Sc3MgIn (space group Cmcm, orthorhombic) was studied in r2SCAN, where its mass density equals 3.95 g cm⁻³, its formation energy with respect to competing phases equals 19 meV per atom, its cohesive energy equals 3.53 eV/atom and its DOS(E_F) equals 0.66 per eV per atom. In experiments on Zr2Si (I4/mcm), the density is 5.99 g/cm³. Zr2Si (space group I4/mcm) was studied in r2SCAN, where its mass density equals 6.01 g cm⁻³, its formation energy with respect to competing phases equals -46 meV per atom and its DOS(E_F) equals 0.44 per eV per atom. Within r2SCAN+rVV10, Zn3Al2SeS5 (space group R3, rhombohedral) is found to have a mass density of 3.53 g cm⁻³, a formation energy with respect to competing phases of 41 meV per atom and a cohesive energy of 3.85 eV/atom. Within r2SCAN+rVV10, La2OSe2 (space group P21/c, monoclinic) is found to have a mass density of 6.13 g cm⁻³, a formation energy with respect to competing phases of 0 meV per atom and a cohesive energy of 6.24 eV/atom. Within r2SCAN, Hf4GaC3 (space group P63/mmc, hexagonal) is found to have a mass density of 11.84 g cm⁻³, a formation energy with respect to competing phases of -2 meV per atom, a cohesive energy of 7.38 eV/atom and a DOS(E_F) of 0.15 per eV per atom. Within r2SCAN, Fe5IrSi2 (space group P-4m2, tetragonal) is found to have a mass density of 9.40 g cm⁻³, a formation energy with respect to competing phases of 11 meV per atom, a cohesive energy of 5.27 eV/atom and a DOS(E_F) of 0.62 per eV per atom. Within r2SCAN+rVV10, ordered Mg0.25Hg0.25Cd0.5Te (space group I-42m, tetragonal) is found to have a mass density of 5.81 g cm⁻³, a formation energy with respect to competing phases of 7 meV per atom and a cohesive energy of 2.45 eV/atom. Within r2SCAN+rVV10, CdInAlSe4 (space group I-4, tetragonal) is found to have a mass density of 4.95 g cm⁻³, a formation energy with respect to competing phases of 0 meV per atom and a cohesive energy of 3.48 eV/atom. Within r2SCAN, RbAgPS3 (space group P-1, triclinic) is found to have a mass density of 3.31 g cm⁻³, a formation energy with respect to competing phases of -21 meV per atom and a cohesive energy of 3.36 eV/atom. Within r2SCAN, NdRh3B2 (space group P6/mmm) is found to have a mass density of 9.78 g cm⁻³, a formation energy with respect to competing phases of 13 meV per atom and a DOS(E_F) of 0.46 per eV per atom. Within r2SCAN, CrNi12Si3 (space group P4/mmm) is found to have a mass density of 8.30 g cm⁻³, a formation energy with respect to competing phases of 17 meV per atom, a cohesive energy of 4.88 eV/atom and a DOS(E_F) of 0.57 per eV per atom. Within r2SCAN+rVV10, BiSe2 (space group C2/m) is found to have a mass density of 7.30 g cm⁻³, a formation energy with respect to competing phases of 15 meV per atom and a cohesive energy of 3.00 eV/atom. Within r2SCAN+rVV10, GaCrSe3 (space group Pnma, orthorhombic) is found to have a mass density of 5.06 g cm⁻³, a formation energy with respect to competing phases of -18 meV per atom and a cohesive energy of 3.75 eV/atom. Within r2SCAN, MgHgIn (space group P-62m) is found to have a mass density of 8.28 g cm⁻³, a formation energy with respect to competing phases of 69 meV per atom and a DOS(E_F) of 0.24 per eV per atom. B2 YMg was studied in r2SCAN, where its mass density equals 3.39 g cm⁻³, its formation energy with respect to competing phases equals -25 meV per atom, its cohesive energy equals 3.03 eV/atom and its DOS(E_F) equals 1.20 per eV per atom. MgCd2S3 (space group Cmc21, orthorhombic) was studied in r2SCAN, where its mass density equals 3.91 g cm⁻³, its formation energy with respect to competing phases equals 8 meV per atom and its cohesive energy equals 3.21 eV/atom. Within r2SCAN, Lu2BC2 (space group I4/mmm, tetragonal) is found to have a mass density of 9.55 g cm⁻³, a formation energy with respect to competing phases of 6 meV per atom and a DOS(E_F) of 0.36 per eV per atom. Sr5Al5Sn (space group P-6m2, hexagonal) was studied in r2SCAN, where its mass density equals 3.62 g cm⁻³, its formation energy with respect to competing phases equals 1 meV per atom, its cohesive energy equals 3.16 eV/atom and its DOS(E_F) equals 0.35 per eV per atom. Within r2SCAN, NaPt4Cd8 (space group I4/mmm, tetragonal) is found to have a mass density of 10.95 g cm⁻³, a formation energy with respect to competing phases of 2 meV per atom, a cohesive energy of 2.85 eV/atom and a DOS(E_F) of 0.32 per eV per atom. LiLa2Te3 (space group Immm, orthorhombic) was studied in r2SCAN+rVV10, where its mass density equals 5.70 g cm⁻³, its formation energy with respect to competing phases equals 24 meV per atom, its cohesive energy equals 4.58 eV/atom and its DOS(E_F) equals 0.40 per eV per atom. ordered SiTe0.5Se0.5 (space group Pm, monoclinic) was studied in PBEsol, where its mass density equals 4.89 g cm⁻³, its formation energy with respect to competing phases equals 270 meV per atom and its DOS(E_F) equals 0.10 per eV per atom. Within r2SCAN, Ba7Sn3O2 (space group Cmmm, orthorhombic) is found to have a mass density of 5.57 g cm⁻³, a formation energy with respect to competing phases of 88 meV per atom, a cohesive energy of 3.88 eV/atom and a DOS(E_F) of 0.18 per eV per atom. O3-NaTiO2 (space group R-3m, rhombohedral) was studied in r2SCAN+U, where its mass density equals 3.87 g cm⁻³ and its formation energy with respect to competing phases equals -25 meV per atom. In experiments on Lu2O2S (P-3m1), the density is 8.9 g/cm³. Within r2SCAN, Lu2O2S (space group P-3m1) is found to have a mass density of 8.95 g cm⁻³, a formation energy with respect to competing phases of -96 meV per atom and a cohesive energy of 6.92 eV/atom.